clean TiN(100), reaction RuCp2 → C10H9Ru* + H* (by C-H scission, on the surface's metal atoms; RuCp2 = bis(cyclopentadienyl)ruthenium) at a full inhibitor layer of 3-hexyne (bound by hexyne → C6H9* + ½ H2; 2.8 per nm²), less one molecule per cell,, slab cell with a surface area of 1.78 nm²
functional: r2SCAN+rVV10
remark: not checked against measurements
apparent barrier (transition state vs. separated reactants): 0.78 eV
activation energy Ea referenced to the adsorbed state: 1.72 eV
ΔETS = ETS(with inhibitor) − ETS(without inhibitor), best site on each surface: 0.04 eV
adsorbed-product state energy with respect to the isolated reactants: 0.05 eV